[ωB97M-V/SMD//B3LYP-D4 with no outer waters] Zn(HSO₄)(H₂O)₅⁺ (aq), octahedral, singlet, ligand bound by 1 sulfuryl O, protonated at sulfuryl O; ligand, in any protonation state: sulfate: Wiberg bond order from Zn to the ligand's sulfuryl O = 0.11, lowest Wiberg bond order from Zn to water = 0.09, highest Wiberg bond order from Zn to water = 0.12